Calculated properties

isolated Pt adatom at the A-type step (square microfacet) of Pd(111); transition-state theory on r²SCAN+rVV10 with PBEsol's prefactor (remark: this method missed its lab check on barriers; the adatom is metastable, as it's lower once it enters or rearranges the surface; the slab's magnetism may be an artefact); rate per path of hopping on the terrace (25 °C) 4.4e+09 s⁻¹; rate per path of hopping on the terrace (100 °C) 1.5e+10 s⁻¹; rate per path of hopping on the terrace (250 °C) 5.8e+10 s⁻¹
S-doped Σ9 (114)[1-10] symmetric tilt grain boundary in bcc W, interstitial solute, areal density 2.35 nm⁻²; LAK + Landauer transport (remark: the same calculation in r2SCAN missed its lab check on pure metals' clean boundaries; may not be converged); specific resistance added to the clean boundary's 0.31 fΩ m²; specific resistance 1.85 fΩ m²; mean electron reflection probability 58.6 %; Landauer conductance per area 0.3168 ×10¹⁵ S/m²
reaction HCOOH* → HCO* + OH* on Mo(110) precovered with 1.1 PhMe per nm², slab area 1.75 × 10⁻¹⁴ cm² per cell; r²SCAN+rVV10//rev-vdW-DF2 (remark: the same calculation in rev-vdW-DF2 missed its lab check on clean surfaces' barriers; the clean surface's cell may differ in width); energy of the transition state less that on the clean surface, both relative to the gas 0.05 eV
argutite (germanium(IV) oxide), platinum at the germanium position, total magnetic moment 1 μB for q = +1 and 0 μB for q = 0; DD-r²SCAN (remark: such values missed their lab check); emission width at 0 K (electron capture at charge +1) 0.59 eV
silver at the coincidence-lattice interface of ruthenium (0001) with the titanium-terminated (111) face of TiN, solute on the most open Ru site, one per 1.01 nm², 16:13 cell match, 13.9° rotation, TiN strain 0.3% and 0.3%; r2SCAN meta-GGA (remark: not checked against measurements; an idealized interface, with no sites tried inside the TiN); segregation energy from a substitutional site in bulk Ru (negative if bound) -0.71 eV
C in-diffusion at Al/Ru-terminated RuAl(110), 1.3 C atoms per nm², from the lowest-energy adsorption site to the lowest-energy subsurface site at depth ≤ 2.15 Å; r²SCAN+rVV10 on rescaled rev-vdW-DF2 geometries (remark: not checked against measurements; the slab may have a lower magnetic state); overall barrier (without zero-point energy) 1.37 eV
*Co(CO)3(NO) decomposition to *Co(CO)3 + *NO over the Si-terminated (111) facet of CoSi2 already covered by 8.1 H adatoms per nm², slab area 1.12 × 10⁻¹⁴ cm² per cell; optB88-vdW//rev-vdW-DF2 (remark: the same calculation in rev-vdW-DF2 missed its lab check on clean surfaces' barriers; the layer rearranges into a lower form than its reference; counts from the reactant's rearranged layer; the top may be too high, as its layer is in a higher form than the reactant's; DFT didn't follow the whole path); activation barrier from the adsorbed reactant 0.35 eV
OH-terminated amorphous SiO2 (4.1 OH nm⁻²), band of the symmetric C-H stretch of CH3 bonded to O (one mode per cell) at the reacting site after the step O-H* + SiMe3(OMe) → O-SiMe2(OMe)* + CH4, computational cell 1.5 nm² in area; DFT (PBEsol) (remark: one small patch, and a learned potential made the glass; the product may have lower forms); mean length of the stretching bonds 1.103 Å
MoSi2 (I4/mmm), F trapped at a vacancy of Si, F next to 1 Mo and 4 Si; r2SCAN meta-GGA; Bader charge of F -0.78 e; Bader volume of F 9.5 Å³
gallium(III) antimonide (F-43m), fully relaxed (001)[100] shear deformation; r2SCAN meta-GGA; stiffness of the softest long-wavelength acoustic wave (at 24.5% shear strain) 0.1 GPa
reaction IrCp(CO)2* + O* → Ir(CO)2* + cyclo[CH(O)CHCHCHCH]* on Ir(100); RPBE//rev-vdW-DF2 (remark: an adsorbate's ring lies on the surface, and has nearly left its metal; a much lower path may exist); activation barrier from the separately adsorbed reactants 1.48 eV
wurtzite AlN (P63mc), B on Al's site next to Mg on Al's site, charge +1, spin 1, about Cs symmetry, nucleus: Al with 4 N at 1.86 to 1.90 Å, 1.9 Å from the atom with the most spin, mean of 2 alike; HSE06 hybrid DFT (remark: the isotropic part lacks core polarization); principal ²⁷Al hyperfine value (smallest in size) -12.2 MHz; principal ²⁷Al hyperfine value (middle in size) -13.7 MHz; principal ²⁷Al hyperfine value (largest in size) -14.9 MHz
CH4* dissociation to CH3* + H* on the Ni/Si termination of NiSi(111), CH3-precovered at 5.2 nm⁻², slab area 1.16 × 10⁻¹⁴ cm² per cell; harmonic transition-state theory on RPBE//rev-vdW-DF2; log10 of the forward rate constant in s⁻¹ (200 °C) -10.7; log10 of the forward rate constant in s⁻¹ (300 °C) -7.0; log10 of the forward rate constant in s⁻¹ (400 °C) -4.4; log10 of the backward rate constant in s⁻¹ (300 °C, per site at unit coverages) 7.3; log10 of the reaction probability per collision from the gas (300 °C, if the layer doesn't block it) -20.9
tetragonal rutile tin(IV) oxide, gold at the tin position, total magnetic moment 0 μB for q = +1 and 1 μB for q = 0; r2SCAN meta-GGA (remark: such energies were too low in their lab check); vertical photoionization energy (electron release from charge 0) 1.60 eV; vertical emission energy if radiative (hole capture at charge 0) 0.17 eV
post-reactive complex for Ti(CH3)Br3 + Al(CH3)3 → Ti(CH3)2Br2 + Al(CH3)2Br (ligand exchange, gas phase), total electron spin 0; ωB97X-D3(BJ); Al-Br distance (bond that the reaction forms) 2.43 Å; Al-Br Mayer bond order (bond that the reaction forms) 0.60
In3AlAs4 (P-43m), strontium at the aluminum position, ordered alloy; r²SCAN+rVV10; Bader charge of the Sr atom (defect charge -1) 1.42 e
HfO2 (Pca21), C on O's site next to Y on Hf's site, charge 0, spin 1/2, on the O site with 4 Hf at a mean 2.18 Å, about C1 symmetry, nucleus: O with 2 Hf at 1.99 to 2.11 Å and 1 Y at 2.26 Å, 2.62 Å from the atom with the most spin; HSE06 hybrid DFT (remark: the electron may be partly the host's own); isotropic ¹⁷O hyperfine coupling a -18.6 MHz; axial ¹⁷O hyperfine coupling b (A∥ = a + 2b) -5.53 MHz; quadrupole coupling eQVzz/h of ¹⁷O 1.24 MHz; field-gradient asymmetry η 0.86; net spin on the atom (in its Voronoi cell) 0.037 electrons; net s spin on the atom (in its PAW sphere) 0.002 electrons
Cu(C10H12N2O8)(OH)³⁻ (aq), octahedral, doublet, ligand bound by 2 amine N and 3 carboxyl O; ligand, in any protonation state: ethylenediaminetetraacetate; B3LYP-D4/C-PCM with 12 explicit outer waters; mean bond length from Cu to the ligand's carboxyl O 2.160 Å; mean bond length from Cu to the ligand's amine N 2.247 Å; mean bond length from Cu to hydroxide 1.941 Å; number of hydrogen bonds donated to the outer waters 0.00; number of hydrogen bonds accepted from the outer waters 12
pristine (10-10) facet of β-phase Si3N4, W atom (in F4W; bonded to 4 F, and to 2 N of the surface) of reacted WF6 (split into F4W (on N) and 2 × F (on Si)), coverage = 0.76/nm2; HSE06 ΔSCF on r²SCAN+rVV10 geometries (remark: its lab check passed, but had no case like this; its calibration, in a metal, may not carry over; other products may be lower; less sure, as electrons probably drifted into a level that the hole pulls down; less sure for a transition metal in a compound); core-level W 4f7/2 binding energy (from the vacuum level of the adsorbate-free surface, calibrated to one measured line) 42.35 eV
germanium, complex of an indium substitutional and a nitrogen substitutional, at the measured lattice, charge 0, atom: Ge with 1 N at 2.06 Å and 3 Ge at 2.48 to 2.52 Å, 2.1 Å from the defect; r2SCAN meta-GGA; Bader charge of Ge (ground state) 0.40 e; change in the Bader charge of Ge (from the perfect crystal) 0.40 e
HfZrO4 (Pc), Co on Hf's site, polar orthorhombic phase, Hf and Zr in alternate (001) planes, charge 0, spin 5/2, about C1 symmetry, nucleus: Co with 6 O at 1.96 to 2.09 Å, part of the defect and with the most spin; PBEsol on HSE06 geometries (remark: a lower, rearranged state exists); net spin on the atom (in its Voronoi cell) 3.045 electrons
bare, unpassivated (101) surface of the anatase polymorph of TiO2, C atom (in C4H12HfN2; bonded to 3 H and N; one of 4 alike) of the adsorbed product of the step Hf(NMe2)3* → Hf(NMe2)2* + NMe2* (earlier: Hf(NMe2)4 dissociates at its bond to NMe2), coverage = 0.86/nm2; HSE06 ΔSCF on r²SCAN+rVV10 geometries (remark: its lab check passed, but had no case like this; the product may have lower forms); core-level C 1s binding energy (from the vacuum level of the adsorbate-free surface, calibrated to one measured line) 290.56 eV
the transition state for diffusion of H into the Si/Ti-terminated TiSi(210) surface, axes b < c < a, the most weakly bound atom of an adsorbed layer of 10.3 H atoms/nm² (10 per cell), with the others left on the surface, between its most stable site up to 2.15 Å deep and that 2.15 to 4.3 Å deep; rev-vdW-DF2 (remark: the saddle leads to a state with another adatom moved); vibrational frequency of H in the fixed host (lower of two modes across the path) 963 cm⁻¹; vibrational frequency of H in the fixed host (higher of two modes across the path) 2125 cm⁻¹
pristine TiN(100), N atom (in C4H10N; bonded to 2 C, and to Ti of the surface) of the adsorbed product of the step SiH2(NEt2)2 → SiH2(NEt2)* + NEt2*, coverage = 0.86/nm2; r²SCAN on r²SCAN+rVV10 geometries (remark: the program warned about the relaxation's electronic state; the product may have lower forms); Bader charge of N (ground state) -1.26 e
amorphous indium zinc oxide with an atomic In:Zn ratio of 1:3, metal with a share of the trapped electrons at an O vacancy (charge 0); HSE06 on r²SCAN geometries (remark: such values missed their lab check, which had only other elements; a learned potential made the glass; most sites may ionize in a larger cell; some sites include a lasting rearrangement of the glass); size of the quadrupole coupling C_Q of ¹¹⁵In (mean over 23 sites where that is In) 224 MHz; size of the quadrupole coupling C_Q of ¹¹⁵In (lowest of 23 sites where that is In) 117 MHz; size of the quadrupole coupling C_Q of ¹¹⁵In (highest of 23 sites where that is In) 311 MHz; scatter (1σ) of the size of the quadrupole coupling C_Q of ¹¹⁵In (over 23 sites where that is In) 55 MHz; size of the quadrupole coupling C_Q of ¹¹⁵In (mean over the 3 sites where it's bonded to 3 O) 284 MHz; size of the quadrupole coupling C_Q of ¹¹⁵In (mean over the 15 sites where it's bonded to 4 O) 211 MHz
amorphous 2:1:3 indium-gallium-zinc oxide, O atom (of a hydroxyl; neighbours In at 2.16 Å (which has 6 O), In at 2.20 Å (6 O), In at 2.36 Å (6 O); H at 0.975 Å; 0.98 Å from the defect) at interstitial H (charge +1; as a hydroxyl; nearest metals In at 2.5 Å, Zn at 2.6 Å, In at 2.6 Å, Zn at 2.7 Å and Zn at 2.8 Å); r2SCAN meta-GGA (remark: such values missed their lab check; a learned potential made the glass); quadrupole coupling C_Q of ¹⁷O -6.01 MHz; field-gradient asymmetry η 0.64
FeCl2(10-14) surface, reaction Fe(py)* + 2 Cl* → Fe vacancy + FeCl2(py)(g) (py = pyridine) at a top Fe atom (originally bonded to 5 Cl), periodic surface cell, 1.50 nm² in area; RPBE//r²SCAN+rVV10 (remark: not checked against measurements; includes a rearrangement of the surface; its electronic state is in doubt; the vacancy's form may be peculiar to r2SCAN+rVV10); desorption energy of the etch product -0.29 eV
antiferrodistortive strontium titanium trioxide, complex of an oxygen-site vacancy and a hydrogen interstitial defect, charge +1, Cs but nearly C2v symmetry, local vibrational mode: the highest of 3; RPBE at r²SCAN's lattice (remark: the perfect host has unstable modes in r2SCAN; the H fills the vacancy; rough, as the stretch pulls hard on its neighbours); harmonic wavenumber (70-site cell, one k-point) 1284 cm-1
amorphous 2:1:2 indium-gallium-zinc oxide, O atom (bonded to 1 In, 1 Ga and 1 Zn; 3.33 Å from the defect) at an O vacancy (charge 0; the missing O was bonded to 1 In and 3 Zn; nearest metals Zn at 1.5 Å, In at 1.9 Å, Zn at 2.3 Å, Zn at 2.5 Å and Zn at 3.7 Å); r2SCAN meta-GGA (remark: such values missed their lab check; a learned potential made the glass); quadrupole coupling C_Q of ¹⁷O 5.24 MHz; field-gradient asymmetry η 0.23
the reaction Ta(CH3O)5* + H* → Ta(CH3O)4* + CH3OH* on N-terminated ε-TaN(10-11); rev-vdW-DF2 (remark: this method missed its lab check; the saddle is only one stage's, and another may be higher; DFT didn't follow the whole path); activation barrier from the separately adsorbed reactants 2.14 eV
beta-gallium sesquioxide, molybdenum at the gallium position, charge 0, spin 3/2, on the Ga site with 6 O at a mean 2.00 Å, about Cs symmetry, nucleus: Ga with 6 O at 1.93 to 2.08 Å, 3.09 Å from the atom with the most spin, mean of 2 alike; PBEsol on HSE06 geometries; quadrupole coupling eQVzz/h of ⁶⁹Ga -6.34 MHz; net spin on the atom (in its Voronoi cell) 0.013 electrons
the reaction CH3C* → CH3* + C* on Rh(100); harmonic transition-state theory on RPBE//rev-vdW-DF2; log10 of the forward rate constant in s⁻¹ (200 °C) 0.5; log10 of the forward rate constant in s⁻¹ (300 °C) 2.7; log10 of the forward rate constant in s⁻¹ (400 °C) 4.2; log10 of the backward rate constant in s⁻¹ (300 °C, per site at unit coverages) 4.9